Computed values

We ran r²SCAN+U on AgCuO2 [P2/m, No. 10] and found that its formation energy is -0.5 eV per atom.
When Li0.5Al2.5S4 (alloy, spinel, Fd-3m) is measured, the density is 2.65 g/cm³ (X-ray density). When LiAl5S8 [P4_332, No. 212] is calculated with r²SCAN, the density is 2.64 g/cm³, the energy above competing phases is 27 meV/atom and the cohesive energy is 4.37 eV/atom.
We ran r²SCAN on BaNi9P5 [P6_3/mmc, No. 194] and found that its magnetic moment is 0.0 μB per atom.
We ran r²SCAN on a Fe2Co7Al2B8(112) slab [I-4m2, No. 119] and found that its surface energy is 2.2 J/m².